* monoclinic Se$_{2}$PtS$_{6}$ [C2/m]: HSE06+D3 mean separation ⟨d⟩ between selenium and its 5 closest neighbors 2.465 angstrom